Simulation summary

DFT-PBE gives Y3TlZnP4 [P-43m] (ε = +1.6% along [111], all other strain components zero) a theoretical band gap of 1.06 eV.